## amorphous In-Ga oxide (In:Ga = 1:1), In atom (bonded to 6 O at 2.06 to 2.30 Å), defect-free, quenched sample 3
LAK on r2SCAN geometries results
remark: such values missed their lab check, which had only other elements; a learned potential made the glass
¹¹⁵In quadrupolar coupling constant C_Q: -269 MHz

## bulk SnF4 in I4/mmm, etch reaction SnF4(s) + 2 HCl(g) → SnF2Cl2(g) + 2 HF(g)
HSE06-D3(BJ)//r2SCAN+rVV10 results
remark: only r2SCAN+rVV10 has a lab check's verdict
overall reaction energy, normalized per atom removed: 0.78 eV

## the gas-phase reaction WF6 + HOSiH2OSiH2OH → W(OSiH2OSiH2OH)F5 + HF, path: proton relay through the neighboring OH; second reactant: a molecular model of a pair of neighbouring silanols; surface modeled: silica
transition-state theory with Eckart tunneling on PW6B95-D3(BJ)//ωB97X-D3(BJ) results
remark: not checked against measurements; the direct proton transfer may be lower
base-10 logarithm of the limiting high-pressure rate constant k<sub>∞</sub> in cm³ molecule⁻¹ s⁻¹ at 100 °C: -24.2
base-10 logarithm of the limiting high-pressure rate constant k<sub>∞</sub> in cm³ molecule⁻¹ s⁻¹ at 200 °C: -22.7
base-10 logarithm of the limiting high-pressure rate constant k<sub>∞</sub> in cm³ molecule⁻¹ s⁻¹ at 300 °C: -21.7
base-10 logarithm of the limiting high-pressure rate constant k<sub>∞</sub> in cm³ molecule⁻¹ s⁻¹ at 400 °C: -20.9

## hydroxylated rutile SnO<sub>2</sub>(110) with 4.7 terminal OH and 4.7 bridging OH per nm², with BCl<sub>3</sub> adsorbed, coverage 0.78 × 10¹⁴ cm⁻², molecular state
ωB97M-V//r2SCAN+rVV10 results
remark: not checked against measurements; depends on the slab's thickness
E<sub>ad</sub> (negative values indicate attraction to the surface): -1.37 eV

## reaction CFCl<sub>2</sub>Br(g) + e⁻ → CFClBr⁺(g) + Cl⁻(g) + e⁻
ωB97M-V//ωB97X-D3(BJ) results
remark: not checked against measurements
thermodynamic threshold energy at 0 K: 7.65 eV

## gas-phase reaction SiI3OCH3 → SiI2OCH3 + I
r2SCAN-D4//PBE0-D3(BJ) results
reaction enthalpy at 298 K: 275.1 kJ mol⁻¹

## amorphous In-Ga-Zn oxide (In:Ga:Zn = 2:1:1), O atom (bonded to 2 In and 2 Zn; 2.93 Å from the defect) at interstitial H (charge -1; as H on metal; nearest metals In at 1.8 Å, Ga at 2.6 Å, Zn at 2.7 Å, Zn at 2.7 Å and In at 2.7 Å)
r2SCAN results
remark: such values missed their lab check; a learned potential made the glass; usually not the lowest form at this charge; includes a lasting rearrangement of the glass
¹⁷O NMR quadrupolar coupling parameter C_Q: 1.21 MHz
quadrupolar asymmetry parameter η<sub>Q</sub>: 0.56

## gaseous Ge(OMe)2, name: dimethoxogermanium
ωB97X-D3(BJ) results
minimum Ge–O distance between central atom and ligand: 1.768 angstrom
longest center-to-ligand Ge–O distance: 1.794 angstrom
∠O–Ge–O: 98 degrees

## H interstitial in amorphous In-Ga-Zn-O (In:Ga:Zn = 1:3:6), mean value over the sites
DD-PBE0 + transition-state theory with r2SCAN prefactors results
remark: a learned potential made the glass; not checked against measurements; in r2SCAN it would probably ionise first at some sites
log10 of the jump rate in Hz at 100 °C, lowest-barrier H hop between metal neighbours, charge state -1: 2.6
log10 of the jump rate in Hz at 250 °C, lowest-barrier H hop between metal neighbours, charge state -1: 5.6
log10 of the jump rate in Hz at 400 °C, lowest-barrier H hop between metal neighbours, charge state -1: 7.3

## gaseous AlBrI2, name: bromodiiodoaluminium
ωB97M-V without VV10//ωB97X-D3(BJ) results
remark: not checked against measurements
static electronic polarizability (α<sub>xx</sub> + α<sub>yy</sub> + α<sub>zz</sub>)/3: 17.2 Å^3

## amorphous TiO2 with 4.1 OH per nm², tricarbonyl(trimethylenemethane)ruthenium adsorbed on a full inhibitor layer of acetylacetone (enol) (bound by Hacac + OH* → C5H7O2* + H2O; 2.0 per nm²), 1.46 nm² cell
transition-state theory on r2SCAN+rVV10 results
remark: not checked against measurements; one patch of a glass that a learned potential made; with estimated vibrations
Arrhenius desorption activation energy of the intact molecule at 250 °C: 0.72 eV
log10 of the pre-exponential factor for molecular desorption in s⁻¹ at 250 °C: 17.6
common logarithm of k<sub>des</sub> in s⁻¹ for the molecularly adsorbed species leaving intact at 150 °C: 8.9
common logarithm of k<sub>des</sub> in s⁻¹ for the molecularly adsorbed species leaving intact at 250 °C: 10.6
common logarithm of k<sub>des</sub> in s⁻¹ for the molecularly adsorbed species leaving intact at 350 °C: 11.7

## gas-phase dissociation GaHMe → GaH + CH3
ωB97M-V//ωB97X-D3(BJ) results
remark: not checked against measurements
ΔE<sub>diss</sub>(0 K): 1.43 eV

## SiF<sub>2</sub>I* → SiF<sub>2</sub>* + I* step on the Si-terminated PtSi(011) slab (axes b < a < c)
r2SCAN+rVV10//rev-vdW-DF2 results
remark: the same calculation in rev-vdW-DF2 missed its lab check
activation energy (E<sub>a</sub>) relative to the adsorbed reactant state: 0.09 eV

## bare (100)-oriented silicon surface with asymmetric dimers in a primitive (2×2) pattern, I atom (bonded to Hf; one of 2 alike) of intact adsorbed HfI4, 0.85 nm⁻² coverage
PBEsol ΔSCF on r2SCAN+rVV10 geometries results
remark: not checked against measurements
I 3d5/2 binding energy shift relative to I bonded to Hf in gas-phase HfI<sub>4</sub>: -2.25 eV

## α-cristobalite SiO<sub>2</sub>(101) surface with 4.9 single silanol groups per nm², N atom (in C12H31MoN4; bonded to C and Mo) of the adsorbed product of the step O-H* + Mo(NtBu)2(NMe2)2 → O-Mo(NtBu)(NHtBu)(NMe2)2*, 0.61 nm⁻² coverage
PBEsol ΔSCF on r2SCAN+rVV10 geometries results
remark: not checked against measurements; the product may have lower forms
core-level N 1s binding-energy shift (relative to N bonded to C and Mo in gaseous Mo(NtBu)2(NMe2)2): 1.20 eV

## the aqueous cleavage of the Hf-N bond of Hf(OH)3-NHHf(OH)3 (a cluster model of the oxidised surface of a nitride of Hf) by HF with H3O⁺, 3 further explicit waters, etchant at 1 mol/L, its parts already together, a path on which the metal first binds the new group
PBE0-D3(BJ)/SMD//B3LYP-D4 results
remark: this method missed its lab check; includes the metal's uptake of water; the metal may hold too few waters; forms with a further bridge, which can be much lower, were left out
Gibbs free energy of the reactant complex relative to the separated reactants at 25 °C: -170.5 kJ mol⁻¹
Gibbs energy of activation Δ‡G for TS1 measured from the isolated reactants (formation of the Hf-F bond, 25 °C): -137.1 kJ mol⁻¹
intermediate free energy referenced to the free reactants (bond not yet broken, entering group other than water bonded to the metal, 25 °C): -220.3 kJ mol⁻¹
free energy of the product complex with respect to the isolated reactants at 25 °C: -280.1 kJ mol⁻¹